Computed values

With r2SCAN+rVV10, we obtain for the reaction Si2H6(g) → Si2H5* + H* (dissociative adsorption) at the two atoms of one dimer (bare Si and bare Si) on Si(001)-(2×1):H surface, apart from the reacting sites (2.36 nm² cell) a new Si-Si bond length in the product of 2.35 angstrom and a H-Si bond length of the newly formed bond in the product of 1.49 angstrom.